Computed values

wurtzite ZnO with Na on 8.33% of the cation sites and compensating vacancies on 4.17% of the O sites, stress-free, one quasi-random Zn44Na4O46 cell by r2SCAN+rVV10 (remark: not checked against measurements) => piezoelectrically stiffened longitudinal sound velocity along the c axis 6.01 km/s